DFT results

crystal	space group	method	net magnetization [μB/atom]
Ti2Co3Pt3	Pmmm	r²SCAN	0.34
YVO8Se2	Aem2	r2SCAN+rVV10	0.00